Simulation summary

formula & system & functional & remark & areal density of contacts from the film's Hf to the electrode's W [per nm²] & shortest length of contacts from the film's Hf to the electrode's W [Å] & mean length of contacts from the film's Hf to the electrode's W [Å] \\
\hline
shorted FeCAP made of (001)-oriented Pca21 Hf0.5Zr0.5O2 and Mo(110) electrodes & 8 cation planes thick, ordered alloy, bcc Mo strained to fit the film, abrupt single-domain model, polarization counted from cubic fluorite, with W in place of the metal of the electrode's first plane at its top interface, polarized toward the top interface, at the interface that the polarization points toward & r2SCAN+rVV10 & not checked against measurements & 15.1 & 2.85 & 3.31 \\